hydroxylated monoclinic ZrO2(-111), with 4.5 bridging OH per nm², surface Zr atom (bonded to 6 O, and to O of the adsorbate; 1.2 Å below the adsorbate-free surface's top heavy atom) beside adsorbed atomic O, coverage 0.75 per nm² / r2SCAN ΔSCF on r2SCAN+rVV10 geometries (remark: its lab check passed, but had no case like this; its calibration, in a metal, may not carry over; a bond of the surface opens; less sure for a transition metal in a compound) / Zr 3d5/2 core ionization energy (relative to the vacuum level of the surface with no adsorbate, calibrated using one experimental peak): 186.61 eV